DFT results

According to DFT (PBE), the neutral H interstitial (H_{i}) in Ta2NbN3 [Pmc21, No. 26] (calculated in a cell of 24 atoms) has an electronic DOS in a window of about ±0.4 eV centered on the Fermi energy of 0.173 states/eV per atom.